Computed values

Formula	Space group	Case	Method	Remark	Result
Sn2CdAs2	R-3m, No. 166	applied [11-20]–[1-100] shear of +4.5%	DFT-LDA	-	DOS within ~0.2 eV of E_F 0.276 states/eV per atom; strain energy E_s 4.960 meV per atom; shear component of the stress tensor 1.522 GPa
beta-Cr2P2O7	-	-	DFT (r2SCAN)	not the ground state	formation energy per atom -2.25 eV/atom
ZnBa	P4/mmm, No. 123	-	MACE-MPA-0 (machine-learned potential)	-	average volume per atom 34.6 A^3/atom
Zn3Au2Y	P6/mmm, No. 191	-	hybrid DFT (HSE06)	-	average volume per atom 18.2 A^3/atom
Zn3Cd3S4Te2	P3m1, No. 156	-	B3PW91	-	calculated lowest direct bandgap 1.679 eV
PtSn2S4Se2	C2/m, No. 12	biaxial ε_∥ = +0.5%, (100) plane	HSE06+D3(BJ)	-	calculated lowest direct bandgap 1.914 eV
AcLi2BSe2S2	Fmm2, No. 42	-	DFT (PBEsol)	-	direction-averaged hole mass m_h (harmonic mean) 0.673 m_0; shear modulus (VRH average) 30.87 GPa; E_Hill 79.03 GPa; maximum zone-centre vibrational frequency of the computational cell 647.7 cm-1; mixing enthalpy with respect to I-42m Li2AcBS4 and I-42m Li2AcBSe4 0.430 meV per atom; Poisson's ratio (Hill) 0.280
Zn3MnBa4Ge4	I-42m, No. 121	-	PET-OMat-S (machine-learned potential)	-	average volume per atom 27.1 A^3/atom
PdPtHf2	Cmmm, No. 65	-	DFT (PBEsol)	doubtful: it relaxed to a cell whose proportions differ from the given one's by over 8%	formation energy per atom -0.82 eV/atom
Cu3RhTi4	P4mm, No. 99	-	revTPSS	-	DOS within ~0.2 eV of E_F 0.653 states/eV per atom
TiAlSi	P-62m	-	DFT (PBEsol)	-	average volume per atom 14.8 A^3/atom
Al2ZnGeN4	Pm, No. 6	-	DFT (PBEsol)	-	softest optical mode frequency at q = 0 (negative if unstable) 136.3 cm-1
SrCaNCl	P63mc	-	DFT (PBEsol)	-	average volume per atom 20.4 A^3/atom
Ca2GeTe2F2	P-4m2, No. 115	-	DFT (r2SCAN)	without LO-TO splitting	highest Γ-point phonon frequency 292 cm-1
SrH4O2BrCl	Cm	-	hybrid DFT (HSE06)	doubtful: it relaxed to a cell whose proportions differ from the given one's by over 8%	calculated energy band gap 6.14 eV
BaGa2Te4	P4/nbm	-	hybrid DFT (HSE06)	-	formation energy per atom -0.95 eV/atom